Compound, Symmetry, Case, Theory, Result
HgSSeZn, P222₁, -, hybrid DFT (HSE06), theoretical minimum direct band gap 1.136 eV
Al₅Co₂, P6₃/mmc, "Pt at the Co position (Pt_{Co}) (12-fold site), 1-in-8 replacement", DFT (r2SCAN), substitutional energy -1.16 eV
Fe₄Ni₃Pt₃V₂, I4/mmm, -, DFT-PBEsol, E_form -0.24 eV/atom
LaZn4Ga2, P2/m, -, hybrid DFT (HSE06), volume 18.5 A^3/atom
AgFe₂Pd₆ (100), C2/m, 8.1 Å thick layer, DFT-PBEsol, work function φ 4.68 eV
N₂NbZr, P6₃mc, "Hf at the Zr position (Hf_{Zr}), x_Hf = 25%", BEEF-vdW, density of states N(E) averaged over approximately EF ± 0.4 eV 0.380 states/eV per atom
AlCu₄Pt₃, R3m, -, DFT (r2SCAN), a 2.722 angstrom; unit-cell edge length c 50.54 angstrom
Gd₂O₄Zn, C2/m, "Al at the Zn position (Al_{Zn}), 1-in-4 replacement", SevenNet-0 (machine-learned potential), substitutional energy -2.80 eV